Computed values

## rhombohedral Ta$_2$NbIn$_2$Se$_6$ (No. 155)
HSE06 results
calculated bandgap: 0.0 eV

## WSnS2Te2 (Cm), sheet, 3 layers
HSE06 results
calculated bandgap: 0.0 eV

## MgZnO2 (Pmma), (100) surface, 10.6 Å film
HSE12 results
calculated bandgap: 4.4 eV
measured: Mg0.5Zn0.5O (alloy): band gap = 4.5 eV (film, metastable solid solution)

## monoclinic RhSeI (No. 11), nanosheet, 2L
LDA results
calculated bandgap: 0.7 eV

## Zr3Ag5 (P4/mmm)
HSE06 results
calculated bandgap: 0.0 eV

## In5P4Sb, (010) film, about 11 Å thick ({110} on the underlying cubic axes), with N for the outermost P
r2SCAN results
calculated bandgap: 0.0 eV

## MnCu3Al4 (P4/mmm), (110) surface, 4.1 Å film
PBEsol results
calculated bandgap: 0.0 eV

## cubic Hf$_2$Ru$_6$C (No. 225), (1 1 1) slab, 4.6-Å-thick slab
PBEsol results
calculated bandgap: 0.0 eV

## monoclinic ordered BaPdSe$_{0.5}$S$_{1.5}$ (No. 6)
HSE06 results
calculated bandgap: 1.3 eV

## hexagonal PbO (No. 186), nanosheet, 2L
rVV10 results
calculated bandgap: 1.9 eV
measured: bulk PbO (α-PbO litharge, tetragonal, P4/nmm): band gap = 1.92 eV

## monoclinic Li$_2$CaI$_4$ (No. 12), (1 1 0) slab, 13.0-Å-thick slab
PBEsol results
calculated bandgap: 3.8 eV

## rhombohedral SrPtO$_3$ (No. 148), (11$\bar{2}$0) slab, 11.1-Å-thick slab
r2SCAN results
calculated bandgap: 0.9 eV

## hexagonal Sc$_2$SbSe (No. 187)
HSE06 results
calculated bandgap: 0.0 eV

## monoclinic ordered Hf$_{0.75}$Zr$_{0.25}$Se$_3$ (No. 8)
rev-vdW-DF2 results
calculated bandgap: 0.4 eV

## hexagonal PdCu$_3$Ga$_3$ (No. 176), (0001) slab, 4.2-Å-thick slab
PBEsol results
calculated bandgap: 0.0 eV

## tetragonal EuOBr (No. 129)
HSE06 results
remark: doubtful
calculated bandgap: 2.3 eV

## tetragonal MnO$_2$ (No. 87), (1 1 0) slab, 20.6-Å-thick slab
r2SCAN results
remark: not the ground state
calculated bandgap: 0.3 eV
measured: bulk MnO2 (α, I4/m): band gap = 1.3 eV

## monoclinic BiSb$_2$GaTe$_6$ (No. 8), nanosheet, 3L
HSE03 results
calculated bandgap: 0.7 eV

## cubic ZrPtZn$_2$ (No. 216)
HSE06 results
calculated bandgap: 0.0 eV

## CaPd$_2$Sn, (001)-oriented film, around 11 Å in thickness, indices relative to the ordered structure's axes
HSE12 results
calculated bandgap: 0.0 eV

## tetragonal Nb$_2$Co (No. 140), (1 0 1) slab, 5.7-Å-thick slab
PBEsol results
calculated bandgap: 0.0 eV

## monoclinic Zr$_4$Zn$_2$S (No. 12), (0 1 0) slab, 9.4-Å-thick slab
PBEsol results
calculated bandgap: 0.0 eV

## monoclinic Hf$_4$Nb$_3$C$_7$ (No. 12)
LDA+SOC results
calculated bandgap: 0.0 eV

## monoclinic Ba$_2$SiSe$_3$S$_2$ (No. 8)
MVS results
calculated bandgap: 1.6 eV